r2SCAN+D4 run on Sb4O4SeS (Pm, #6) finished: formation energy = -0.94 eV per atom
r²SCAN run on Ga2Te5 (I4/m) finished: G_VRH = 17.88 GPa, Young's modulus E in the Hill approximation = 40.74 GPa, C11 = 41.64 GPa, C12 = -3.38 GPa, C13 = 9.39 GPa
SevenNet-l3i5 (machine-learned potential) run on CuPd3Fe2 (P4/mmm, #123) (remark: without LO-TO splitting) finished: top zone-centre optical mode = 361 cm^-1
PET-OMat-S (machine-learned potential) run on Al3ZnHf3Si2 (P-62m, #189) (remark: without LO-TO splitting) finished: top zone-centre optical mode = 387 cm^-1